Computed values

KNa2BiBr6 (R3), Li substituting for Na (site 2 of 2), 1 in 6 by vdW-DF-C09 (remark: doubtful: it includes the strain energy of another functional's geometry) -> energy of substitution 0.1 eV
D88 pentatitanium trisilicide, antimony on the silicon site, 1 in 18 by DFT-LDA (remark: doubtful: it includes the strain energy of another functional's geometry) -> energy of substitution 1.0 eV
HMnOCl (No. 36), zinc on the manganese site, 1 in 8 by GGA-PBEsol -> energy of substitution -0.2 eV
Au5Ag2In6Sb2 (No. 1), tin on the indium site (site 4 of 6), 1 in 12 by GGA-PBEsol -> energy of substitution 0.1 eV
RhCu2 (No. 164), iron on the rhodium site, 1 in 9 by r²SCAN -> energy of substitution -0.2 eV
TiTa3Nb2C3 (P3m1), Mo substituting for Ta (site 1 of 3), 1 in 12 by GGA-PBEsol -> energy of substitution 0.5 eV
SnSi10C (Pm), Ga substituting for Si (site 10 of 10), 1 in 40 by MACE-MPA-0 (machine-learned potential) -> energy of substitution 0.4 eV
PdCu4In (F-43m), Zn substituting for Cu, 1 in 16 by r²SCAN -> energy of substitution -0.3 eV